Calculated properties

[DFT-PBEsol] Mg-doped polar orthorhombic Hf0.5Zr0.5O2 (Pca2₁) with Mg on 6.25% of cation sites and charge-compensating vacancies on 3.12% of O sites, epitaxially strained to the (001) plane of the polar phase at 0% biaxial strain, in its own lowest-energy orientation, single Hf15Zr15Mg2O62 SQS (remark: not checked against measurements): shortest edge of the pseudocubic cell = 5.040 Å, middle edge of the pseudocubic cell = 5.071 Å, longest edge of the pseudocubic cell = 5.214 Å
[RPBE on rescaled r²SCAN geometries] Al3Ir (P63/mmc), free-standing 1.49 nm thick (11-20) film, 7 atomic layers, 300 K, current along [0001] (remark: not checked against measurements): ballistic conductance per width (Fermi level shifted by -0.2 eV) = 4.25 G₀/nm, ballistic conductance per width (Fermi level shifted by -0.1 eV) = 4.14 G₀/nm, ballistic conductance per width (Fermi level shifted by +0.1 eV) = 4.16 G₀/nm, ballistic conductance per width (Fermi level shifted by +0.2 eV) = 4.53 G₀/nm
[detailed balance with unit sticking on RPBE//rev-vdW-DF2] ZrBr3 on Al-terminated D0₂₃-ZrAl3(110) (remark: the same calculation in rev-vdW-DF2 missed its lab check on binding energies): log10 of the desorption rate constant in s⁻¹ (200 °C) = -1.7, log10 of the desorption rate constant in s⁻¹ (300 °C) = 1.6, log10 of the desorption rate constant in s⁻¹ (400 °C) = 3.9
[r²SCAN+rVV10] amorphous SiO2 surface with 4.1 OH groups per nm², band of the antisymmetric C-H stretch of CH3 bonded to Si (4 modes per cell) at the reacting site after the step O-H* + SiMe3(NC4H8) → O-SiMe2(NC4H8)* + CH4, in-plane cell area of 1.5 nm² (remark: one small patch, and a learned potential made the glass; the product may have lower forms): mean length of the stretching bonds = 1.094 Å, Cartesian force constant between the bond's two atoms (along the bond) = 30.2 eV/Å²
[r²SCAN+rVV10] parallel bilayer of MoSi2N4 with its upper layer shifted 5/12 of the cell's long diagonal from AbBcBbA AbBcBbA stacking, under a vertical pressure of 1 GPa, sites lettered from the bottom, anions in capitals, AbBcBbA BcCaCcB is at 1/3 (remark: not checked against measurements): energy (enthalpy) relative to AbBcBbA BcCaCcB stacking = 8.80 meV per unit cell, interlayer spacing between the facing atomic planes = 2.943 Å, electrostatic potential step (vacuum above minus below) = 108.9 mV
[optB86b-vdW on r²SCAN geometries] Ni2Al3 (No. 164), Y diffusing by the vacancy mechanism, substituting for Al, as a complex with a vacant Al site (remark: not checked against measurements; the host rearranges differently round the pair and the lone vacancy): solute-vacancy binding energy (positive if they attract) = 1.98 eV
[DFT-HSE06] c-Si, B_{Si}-Pt_{Si} complex, energetically preferred configuration in each charge state: relaxation volume (charge +1, Fermi level at the valence band top) = -19.2 Å³, relaxation volume (charge +1, Fermi level at the conduction band bottom) = -22.1 Å³, slope of the formation energy with tensile biaxial strain in the (001) plane (charge +1, Fermi level at the valence band top) = 148 meV/%, slope of the formation energy with tensile strain under uniaxial stress along [110] (charge +1, Fermi level at the valence band top, minimum over orientations) = 67 meV/%, slope of the formation energy with tensile strain under uniaxial stress along [110] (charge +1, Fermi level at the valence band top, maximum over orientations) = 71 meV/%
[HSE06-D3(BJ)//r²SCAN+rVV10 with a ωB97M-V cluster correction] (0001) face of beta-Si3N4 carrying 6.0 OH and 6.0 NH groups per square nanometer, etch step (*N)SiF3 + HCl(g) → *NH + SiClF3(g) (HCl breaking the last Si-N back bond; once the site has reacted with 2 HF), simulation cell of 1.50 nm² (remark: not checked against measurements; a proton is already shared or passed in the adsorbed state; other bonds change too; the reference surface relaxed to a lower form; the surface is metastable, as it has a lower form): adsorption energy before reaction (negative if bound) = -0.82 eV
[rev-vdW-DF2] SiH2I2 adsorbed on the PF3-precovered Si-terminated Mo3Si(110) surface (3.7 PF3/nm²), in-plane cell area 1.35 nm² (remark: the layer rearranges into a higher form than its reference, and a lower one may exist): net Bader charge on the adsorbate = -0.31 e, work function change on adsorption = -0.27 eV, highest harmonic wavenumber of the adsorbate = 2079 cm-1
[r²SCAN with a full core hole] amorphous Ga-Zn mixed oxide with a molar Ga-to-Zn ratio of 1:2, O atom (neighbours Ga at 1.78 Å (which has 3 O), Zn at 1.94 Å (4 O), Zn at 2.05 Å (4 O); 2.56 Å from the defect) at an O vacancy (charge +2; the missing O was bonded to 1 Ga and 2 Zn; nearest metals Zn at 2.1 Å, Zn at 2.1 Å, Ga at 2.5 Å, Zn at 2.9 Å and Zn at 3.3 Å), broadened by 1 eV, energy scale aligned to the experimental peak of ZnO (remark: such values missed their lab check; a learned potential made the glass; includes a lasting rearrangement of the glass): onset of the O K-edge absorption (where the cross-section reaches 0.25 Mb) = 531.50 eV, centroid of the O K-edge absorption (over 528 to 548 eV) = 538.49 eV, peak energy of the O K-edge absorption (1st of 4 peaks) = 533.1 eV, peak energy of the O K-edge absorption (2nd of 4 peaks) = 535.1 eV, peak energy of the O K-edge absorption (3rd of 4 peaks) = 540.2 eV, peak energy of the O K-edge absorption (4th of 4 peaks) = 544.5 eV
[DFT-r2SCAN] (101) symmetric tilt grain boundary about the [010] axis in θ-CuAl2, with S replacing Cu, solute coverage 1.08 atoms/nm² (remark: not checked against measurements; a lower structure of the clean boundary exists): segregation energy from the same sort of site in bulk CuAl2 (negative if bound) (most stable site) = -0.55 eV
[RPBE] AlAs (No. 216), tensile axis [100], superimposed isotropic tension held at 2 GPa, remaining stresses relaxed, with the hydrostatically expanded crystal as the stress and strain reference: true tensile stress (at 1% tensile strain) = 0.72 GPa, true tensile stress (at 2.5% tensile strain) = 1.84 GPa, true tensile stress (at 5% tensile strain) = 3.80 GPa, true tensile stress (at 7.5% tensile strain) = 5.81 GPa, true tensile stress (at 10% tensile strain) = 7.81 GPa, true tensile stress (at 12.5% tensile strain) = 9.77 GPa
[RPBE//rev-vdW-DF2] CH3CHOH adsorbed on Ir(111) precovered with 1.9 hfac per nm², 1.61 nm² cell, hfac: hexafluoroacetylacetonate (remark: the same calculation in rev-vdW-DF2 missed its lab check on clean surfaces; the clean surface's cell may differ in width): change in adsorption energy from the clean surface (positive if weaker) = 0.68 eV
[HSE06 on r²SCAN geometries] amorphous In-Zn mixed oxide with a molar In-to-Zn ratio of 1:5, H atom (of a hydroxyl; nearest O at 0.968 and 1.93 Å; its O has Zn at 1.98 Å (which has 4 O), Zn at 2.01 Å (5 O), Zn at 2.14 Å (5 O)) at interstitial H (charge -1; as a hydroxyl; nearest metals Zn at 2.2 Å, Zn at 2.3 Å, Zn at 2.4 Å, Zn at 2.4 Å and Zn at 2.5 Å) (remark: such values missed their lab check, which had only other elements; a learned potential made the glass; metals trap two of the electrons, and in HSE06 such forms are almost never as stable as charge +1; includes a lasting rearrangement of the glass): quadrupole coupling C_Q of ²H = 0.282 MHz, field-gradient asymmetry η = 0.02
[r²SCAN+rVV10] amorphous-phase GeS2, one NH3 molecule, most stable site in a single supercell, center 2.07 Å from the nearest unperturbed host atom, shortest guest–host distance d(N–Ge) = 1.98 Å (remark: not checked against measurements; a learned potential made the glass; bonds of the glass change): solution energy (from the free gas, negative if bound) = -1.29 eV, zero-point correction to the solution energy = 0.13 eV
[RPBE] diffusion of Cu along the coincidence interface between Al(111) and N-terminated TiN(111), coincidence-site match of 13:12 surface cells, θ = 16.1°, TiN strain -1.7%, -1.7% (remark: the same calculation in r2SCAN missed its lab check; an idealized interface; the clean interface may be only metastable): segregation energy from its most stable site in bulk Al (negative if bound) = -0.23 eV
[PBEsol on rescaled r²SCAN geometries] TaC (Fm-3m), free-standing 1.16 nm thick (111) film, 9 atomic layers, both faces Ta-terminated: density of states at the Fermi level = 0.424 states/(eV atom)
[harmonic transition-state theory on RPBE//rev-vdW-DF2] dissociation step *CHCHCCHCHCHC → *CCHCHCHC + *C2H2 on the (100) facet of Rh: log10 of the forward rate constant in s⁻¹ (200 °C) = 1.6, log10 of the forward rate constant in s⁻¹ (300 °C) = 3.7, log10 of the forward rate constant in s⁻¹ (400 °C) = 5.1, log10 of the backward rate constant in s⁻¹ (300 °C, per site at unit coverages) = 0.5
[BEEF-vdW on rev-vdW-DF2 geometries] bare α-Al2O3(1-102), ordered monolayer of the phosphonic acid C12H27O3P (R-PO(OH)2 → RPO3H* + H*, R = dodecyl, H* on a surface anion), 4.11 molecules per nm², 1 per cell (remark: this kind of calculation missed its lab check; such changes were mostly too negative): change in work function on coating (the step in the vacuum level, with no band bending) = -1.05 eV
[rev-vdW-DF2] O2* → 2 O* on Ru(10-15) with 2.4 nm⁻² of preadsorbed Me-amd, 1.69 nm² cell, Me-amd: N,N'-dimethylacetamidinate (remark: this method missed its lab check on clean surfaces' barriers; any barrier to entering the layer is left out): energy of the transition state relative to the gas-phase reactant = -2.45 eV
[HSE06+D3(BJ)] near-interface oxygen vacancy in the a-Al2O3/SnO(001) stack, distance to interface 2 = 2.6 Å, in a-Al2O3, Al coordination number 3 (remark: one site in one model; shallow levels aren't counted; a lower structure may be missing): stable charge with the Fermi level at the VBM of SnO = 2 e, stable charge with the Fermi level at the CBM of SnO = 0.00 e
[PBEsol on HSE06 geometries] m-ZrO2, Ca_{Zr}-F_{O} complex, charge 0, spin 1/2, on the O site with 3 Zr at a mean 2.09 Å, about C1 symmetry, nucleus: Zr with 7 O at 2.04 to 2.35 Å, 2.06 Å from the atom with the most spin (remark: this charge is never the stable one; the isotropic part lacks core polarization): axial ⁹¹Zr hyperfine coupling b (A∥ = a + 2b) = -1.34 MHz
[DFT-HSE06] Si_Ga point defect close to the interface of amorphous Al2O3 on amorphous InGaZnO4, distance to interface 2 = 0.3 Å, in a-InGaZnO4, O coordination number 5 (remark: one site in one model; shallow levels aren't counted): stable charge with the Fermi level at the VBM of amorphous InGaZnO4 = 3 e, stable charge with the Fermi level at the CBM of amorphous InGaZnO4 = 1 e
[one-shot HSE06 on r²SCAN+rVV10 orbitals and geometries] unsupported (111) nanosheet comprising 5 cationic layers of orthorhombic Pbcn-Hf0.5Zr0.5O2, 2 H2O adsorbed on each side of the slab per 48 Å² cell, Hf and Zr on alternating planes, indexed to a 4.9 × 5.7 × 5.2 Å bulk cell (remark: not checked against measurements; it may have no barrier to the lower form; only metastable): energy relative to the bulk monoclinic (P21/c) phase and free H2O at 0 K = 154.1 meV per cation